zinc-blende CdS, Zr dopant on a Cd site, sublattice concentration 1/16 by DFT-PBEsol (remark: doubtful: the moment doesn't fit the electron count, so bands are partly filled on this k-mesh) -> calculated widest band gap in the vicinity of the Fermi level 1.172 eV, calculated HOMO-LUMO gap 0.000 eV [experiment: undoped CdS (sphalerite, F-43m): band gap = 2.42 eV (298 K)]